Computed values

Mn-Ir compound Mn2Ir (Cmmm, No. 65); r2SCAN; density ρ: 12.13 g cm⁻³; decomposition energy ΔE_d (compound minus competing phases): -21 meV/atom; cohesive energy E_c: 4.95 eV atom⁻¹; density of states at the Fermi energy: 0.26 per eV per atom
YAg16In15Se16S16 (C2, No. 5); HSEsol; density ρ: 5.39 g cm⁻³; decomposition energy ΔE_d (compound minus competing phases): 21 meV/atom
lithium titanium nitride (LiTi3N4) (Cmmm, No. 65); r2SCAN; density ρ: 4.63 g cm⁻³; decomposition energy ΔE_d (compound minus competing phases): 17 meV/atom; cohesive energy E_c: 6.07 eV atom⁻¹; density of states at the Fermi energy: 0.18 per eV per atom
ilmenite-type ZnSnO3 (R-3); r2SCAN+rVV10; density ρ: 6.83 g cm⁻³; decomposition energy ΔE_d (compound minus competing phases): 47 meV/atom; cohesive energy E_c: 4.53 eV atom⁻¹
dysprosium rhodium arsenide (Dy2Rh12As7) (P-3, No. 147); r2SCAN; density ρ: 10.50 g cm⁻³; decomposition energy ΔE_d (compound minus competing phases): 9 meV/atom; density of states at the Fermi energy: 0.66 per eV per atom
Ba2TaS4 (I4/mmm); r2SCAN+rVV10; density ρ: 5.39 g cm⁻³; decomposition energy ΔE_d (compound minus competing phases): 29 meV/atom; cohesive energy E_c: 5.53 eV atom⁻¹; density of states at the Fermi energy: 0.28 per eV per atom
calcium magnesium oxide (Ca2MgO3) (P-3m1, No. 164); r2SCAN; density ρ: 3.45 g cm⁻³; decomposition energy ΔE_d (compound minus competing phases): 80 meV/atom; cohesive energy E_c: 5.46 eV atom⁻¹
lanthanum scandium telluride (LaSc2Te4) (Pnma, No. 62); r2SCAN+rVV10; density ρ: 5.91 g cm⁻³; decomposition energy ΔE_d (compound minus competing phases): 16 meV/atom; cohesive energy E_c: 4.83 eV atom⁻¹; density of states at the Fermi energy: 0.48 per eV per atom
Sr-Pd-In compound Sr2Pd2In (C2/c, No. 15); r2SCAN; density ρ: 6.50 g cm⁻³; decomposition energy ΔE_d (compound minus competing phases): -36 meV/atom; cohesive energy E_c: 3.55 eV atom⁻¹; density of states at the Fermi energy: 0.31 per eV per atom
Y27AsN26 (Fm-3m, No. 225); r2SCANh; density ρ: 5.83 g cm⁻³; decomposition energy ΔE_d (compound minus competing phases): 54 meV/atom
Zr3Ta3N (Fd-3m); LDA; density ρ: 11.60 g cm⁻³; decomposition energy ΔE_d (compound minus competing phases): 64 meV/atom; density of states at the Fermi energy: 1.04 per eV per atom
MgPd4Au (Cmmm); r2SCAN; density ρ: 11.58 g cm⁻³; decomposition energy ΔE_d (compound minus competing phases): 1 meV/atom; cohesive energy E_c: 3.96 eV atom⁻¹; density of states at the Fermi energy: 0.58 per eV per atom